We ran r²SCAN on tetragonal intermetallic Y3Ni2Au (space group P4/mmm) and found that its formation energy is -0.5 eV/atom.
We ran RPA@r2SCAN on trigonal BaGaPO (space group P3m1) and found that its formation energy is -1.7 eV/atom.